First-principles data

1. interstitial oxygen in amorphous InGaZnO$_4$ quenched at 3 K/ps, site hosting a peroxide anion at net defect charge 0, cation–O distances 2.05 Å (Zn), 2.24 and 2.26 Å (both In) for one atom, 2.13 and 2.17 Å (both In) for the other: DFT-r2SCAN (remark: a learned potential made the glass; not checked against measurements, and a related check on crystals missed; a single hole may be bound too weakly; one site in one model; includes a lasting rearrangement of the glass) effective correlation energy U -0.52 eV
2. gas-phase reaction CH3CH(CH3)NHCCH → CH3CHCH2 + CHCNH2: PBE0-D3(BJ) ν‡ (magnitude of the imaginary frequency) 1647 1/cm, TS C···H distance (bond cleavage) 1.282 Å, TS C···N distance (bond cleavage) 2.282 Å, d(N–H) at the transition state for the incipient bond 1.48 Å
3. pristine (010) facet of Pnma NiSi (smallest lattice constant b), surface Si atom (bonded to 4 Ni and Si, and to Cl of the adsorbate; level with the adsorbate-free surface's top heavy atom) beside intact adsorbed AlMe2Cl, surface concentration Γ = 0.89 nm⁻²: r2SCAN on r2SCAN+rVV10 geometries (remark: the thin slab distorts; the surface is metastable, as it has a lower form; at best metastable, as a reacted form is lower) net Bader charge of the silicon atom in the ground state 0.66 e, Bader charge on core-ionised Si, counting the hole's positive charge -0.10 e
4. gaseous SiMe(OMe)3⁺, doublet, cation of: trimethoxy(methyl)silane: ωB97X-D3(BJ) largest oxygen–silicon–oxygen bond angle 110 deg
5. bare Rh(111), C atom (bonded to O and Co, and to Rh of the surface; one of 2 alike) of intact adsorbed CoCp(CO)2, coverage 1.01 per nm²: r2SCAN ΔSCF on r2SCAN+rVV10 geometries (remark: not checked against measurements; at best metastable, as a reacted form is lower) C 1s BE shift with respect to C bonded to O and Co in CoCp(CO)2 vapor, with the adsorbate-free surface's WF added -2.08 eV, initial-state part of the C 1s shift (relative to C bonded to O and Co in gaseous CoCp(CO)2, after adding the adsorbate-free surface's work function) 0.81 eV, final-state (screening) part of the C 1s shift (relative to C bonded to O and Co in gaseous CoCp(CO)2, after adding the adsorbate-free surface's work function) -2.89 eV
6. SnO2 (P42/mnm) with Sb on 4.17% of the Sn sites (1.1×10²¹ cm⁻³), periodic array of neutral dopants, at the undoped r2SCAN lattice, no spin-orbit coupling: DFT-r2SCAN (remark: not checked against measurements) doping-induced valence band edge shift (aligned at the host cores) -0.046 eV, fraction of spectral weight preserved at the valence band edge 99 %, Sb contribution to the valence band maximum 0.0 %, conduction-band shift ΔE$_c$ relative to the undoped crystal, aligned at the host cores -0.177 eV, unfolded weight at the conduction band edge E$_c$ 98 %, CBM weight on Sb 5.2 %
7. gas-phase reaction MnCp(CO)2(NH3) → MnCp(CO)2 + NH3: a collision-limit estimate on CCSD(T)//PBE0-D3(BJ) (remark: not checked against measurements; a ground state's spin is unsure; a large T1 diagnostic) maximum possible log10 k∞ at 200 °C, k∞ in s⁻¹ 4.5, maximum possible log10 k∞ at 300 °C, k∞ in s⁻¹ 7.0, maximum possible log10 k∞ at 400 °C, k∞ in s⁻¹ 8.7
8. hydroxyl-covered (0001) face of alpha-Al$_2$O$_3$ bearing 15.3 bridged OH groups per square nanometre, O atom (bonded to C and Hf; accepting an H bond from O; one of 3 alike) of intact adsorbed Hf(OMe)4, surface concentration Γ = 0.73 nm⁻²: r2SCAN ΔSCF on r2SCAN+rVV10 geometries (remark: not checked against measurements) ΔBE(O 1s) vs. O bonded to C and Hf in Hf(OMe)4(g) -1.81 eV, initial-state part of the O 1s shift (relative to O bonded to C and Hf in gaseous Hf(OMe)4) -0.98 eV, final-state (screening) part of the O 1s shift (relative to O bonded to C and Hf in gaseous Hf(OMe)4) -0.83 eV